Q: What does PBEsol give for tetragonal LaPdZnSi2 [I-4m2, No. 119]?
A: The mean density of states in a window of roughly ±0.2 eV centred on EF is 0.248 states/eV per atom, the G_VRH is 69.65 GPa, the Young's modulus (Voigt–Reuss–Hill average) is 174.8 GPa, the elastic stiffness constant C11 is 197.9 GPa, the elastic stiffness constant C12 is 63.53 GPa and the elastic stiffness constant C13 is 87.15 GPa.

Q: What does PBEsol give for orthorhombic BiSbO4 [Cmc21, No. 36] (remark: doubtful)?
A: The reciprocal of the direction-averaged inverse hole effective mass is 1.638 m₀.

Q: What does HSE06 give for MgHfO3 [Cmcm]?
A: The wavenumber of the lowest-lying optical phonon at the Brillouin zone centre (negative if imaginary) is -87.29 cm^-1.

Task: estimate the r2SCAN result for monoclinic Cu2HfSe3 [C2/m, No. 12] (remark: without LO-TO splitting).
Answer: ω_max(Γ) 245 cm^-1

Task: estimate the MACE-MPA-0 (machine-learned potential) result for orthorhombic AlYGaSn [Pmmm, No. 47].
Answer: V/N 22 A^3/atom

Q: What does r2SCAN give for tetragonal TaSi [I41md, No. 109]?
A: The ΔEf is -0.1 eV atom⁻¹.

Q: What does PET-MAD-S 1.6 (machine-learned potential) give for Al2InGaAsSb3 [Amm2]?
A: The ΔEf is -0.3 eV atom⁻¹.

Q: What does rVV10 give for CClF3 [Cmc21] (at 8 GPa)?
A: The wavenumber of the lowest-lying optical phonon at the Brillouin zone centre (negative if imaginary) is 68.69 cm^-1.

Q: What does r2SCAN give for tetragonal BeAg2SnS4 [I-42m, No. 121]?
A: The unit cell dimension a is 5.251 Å, the lattice constant c is 12.27 Å, the theoretical density is 4.632 g/cc and the mean nearest-neighbour distance is 2.277 Å.

Q: What does HSE06 give for Au2ZnSiTe4 [I-42m] (remark: doubtful: the gap is so narrow that the bands may be inverted)?
A: The electron band mass is 0.04 m₀.

Q: What does r²SCAN+D4 give for monoclinic Be2Si2PSb3 [C2, No. 5]?
A: The electron band mass is 0.38 m₀.

Task: estimate the PBEsol result for triclinic AgAlSnTeS3 [P1, No. 1].
Answer: electron band mass 0.21 m₀